Calculated properties

crystal; space group; system; functional; remark; result; experiment
(010)-oriented Ag₄SiSe₄ surface; #8; slab thickness = 4.4 Å; HISS; -; calculated smallest direct gap 0.705 eV; -
Ru₂Co₂NiAl₅; -; (11-20)-oriented film, thickness: approx. 8 Å, indexing: ordered cell, substitution: Si for outermost Al; hybrid DFT (HSE06); doubtful; work function 4.86 eV; -
(11-20)-oriented PtCuAl surface; #164; slab thickness = 6.4 Å; hybrid DFT (HSE06); doubtful: it includes the strain energy of another functional's geometry; surface energy 1.46 J/m²; -
BaTa₂O₆; #12; -; SG4; -; calculated smallest direct gap 4.128 eV; BaTa2O6 (tetragonal, P4/mbm): band gap 3.8 eV
Y₂HfP₃; #164; Sr substituting for Y, 1 out of 8; DFT (PBEsol); -; "lattice constant a 3.857 Å; lattice constant c 9.588 Å; mean distance from the doped site to its 6 nearest neighbours 2.859 Å; change in volume per atom 1.890 %"; -
CsGaS₃; #14; Sn substituting for Ga, 1 out of 8; DD-PBE0; -; "calculated gap between filled and empty levels 1.943 eV; net spin moment of the cell 1 μB; largest spin moment on one atom 0.193 μB"; -
(110)-oriented Pt₅Al surface; #123; slab thickness = 5.9 Å; DFT (PBEsol); -; surface energy 2.06 J/m²; -
LaPdGeN; P4/nmm; -; DFT (PBEsol); -; "elastic constant C33 255.5 GPa; elastic constant C44 66.47 GPa; Poisson's ratio (Hill average) 0.329; longitudinal speed of sound in a polycrystal 4.984 km/s; transverse speed of sound in a polycrystal 2.519 km/s; elastic Debye temperature 326.2 K"; -
CaYSc₂Se₄; #10; -; r²SCAN+SOC; -; density of states within about 0.4 eV of the Fermi level 0.511 states/eV per atom; -
MoReS₂Te₂; #156; -; r²SCAN+D3(BJ); -; "lattice constant a 3.318 Å; lattice constant c 26.52 Å"; -
(11-20)-oriented ZrTi₂VN₄ surface; #166; slab thickness = 6.0 Å; hybrid DFT (HSE06); -; density of states within about 0.2 eV of the Fermi level 0.374 states/eV per atom; -
Ca₂IrRh₃; #166; neutral missing Ir atom, periodic cell with 24 atoms; hybrid DFT (HSE06); doubtful: the average over energy may be far from the value at the Fermi level itself, and can even change the other way; density of states within about 0.4 eV of the Fermi level 0.482 states/eV per atom; -
(100)-oriented La₂Fe₂O₃S₂ surface; #139; slab thickness = 7.9 Å; hybrid DFT (HSE06); doubtful: the run may have ended in a false, metastable or unconverged electronic or spin state; "density of states within about 0.2 eV of the Fermi level 0.033 states/eV per atom; spin polarisation near the Fermi level -8.45 %; largest spin moment on one atom 3.354 μB"; -
HfTi₇C₄N₄; #160; -; PET-OMat-S (machine-learned potential); -; energy of formation -1.35 eV per atom; -
InGa₆Sb₇; #160; neutral In on the Sb site (site 3 of 7), periodic cell with 42 atoms; r²SCAN+SOC; -; calculated gap between filled and empty levels 0.000 eV; -
CsKO₈Cl₂; #166; -; DFT (PBEsol); -; "shear modulus (Hill average) 5.43 GPa; Young's modulus (Hill average) 14.49 GPa; elastic constant C11 22.90 GPa; elastic constant C12 11.32 GPa; elastic constant C13 12.74 GPa; elastic constant C33 15.20 GPa"; -